interstitial H in amorphous Ga-Zn oxide (Ga:Zn = 2:1), charge 0, with H bonded to Zn at 1.68 Å, and 2.55 Å from the nearest O
functional: r2SCAN
remark: a learned potential made the glass
Bader charge of H: -0.10 e

H at an interstitial site in amorphous Ga-Zn oxide (Ga:Zn = 1:2 at. ratio), charge: 0, H–Zn bonds: 1.62 Å and 1.69 Å, nearest O to H: 2.20 Å
functional: r2SCAN
remark: a learned potential made the glass
Bader charge of H: -0.31 e

hydrogen interstitial defect in amorphous In-Ga-Zn oxide of metal composition In:Ga:Zn = 1:1:4, q = 0, d(H–Zn) = 1.77, 2.02 Å, d(H–In) = 2.41 Å, nearest H···O = 2.36 Å
functional: r2SCAN
remark: a learned potential made the glass
Bader charge of H: -0.28 e

interstitial H in amorphous In-Ga-Zn oxide (In:Ga:Zn = 1:1:2), charge 0, with H bonded to Zn at 1.80 Å, Zn at 1.83 Å, and 2.32 Å from the nearest O
functional: r2SCAN
remark: a learned potential made the glass
Bader charge of H: -0.18 e

MoP [P-6m2], interstitial hydrogen (H_i) diffusion, at the highest-energy transition state for diffusion along [001], H coordinated by 2 P and 2 Mo
functional: r2SCAN
Bader charge of H: -0.13 e
Bader volume of H: 2.8 Å³

H at an interstitial site in amorphous Ga-Zn oxide (Ga:Zn = 5:1 at. ratio), charge state q = 0, H with one Zn neighbor at 1.86 Å, Ga neighbors at 1.94 and 2.19 Å and the closest O 2.13 Å away
functional: r2SCAN
remark: a learned potential made the glass
Bader charge of H: -0.11 e

H-occupied O vacancy in amorphous Sn-Zn oxide with Sn:Zn = 1:2, q = 0, d(H–Zn) = 1.70, 1.96 Å, d(H–Sn) = 2.01 Å, nearest H···O = 2.52 Å
functional: r2SCAN
remark: a learned potential made the glass
Bader charge of H: -0.48 e

interstitial H in amorphous InGaZnO4 (cooled at 3 K/ps), charge 0, with H bonded to In at 2.02 Å, Ga at 2.13 Å, and 2.24 Å from the nearest O
functional: r2SCAN
remark: a learned potential made the glass
Bader charge of H: -0.11 e

interstitial H in amorphous Ga2O3, charge 0, with H bonded to Ga at 1.79 Å, and 1.94 Å from the nearest O
functional: r2SCAN
remark: a learned potential made the glass
Bader charge of H: -0.13 e

V_O containing one H in amorphous In_2Ga_1Zn_1O_x, charge: 0, H–Ga bonds: 1.57 Å and 1.99 Å, nearest O to H: 2.46 Å
functional: r2SCAN
remark: a learned potential made the glass
Bader charge of H: -0.44 e

hydrogen interstitial defect in amorphous In-Ga-Zn oxide of metal composition In:Ga:Zn = 4:1:1, 0 charge state, H–Zn bond length 1.81 Å, shortest H···O distance 1.86 Å
functional: r2SCAN
remark: a learned potential made the glass
Bader charge of H: -0.12 e

Ru [P63/mmc], H–vacancy complex, H adjacent to 3 Ru
functional: r2SCAN
Bader charge of H: -0.16 e
Bader volume of H: 4.0 Å³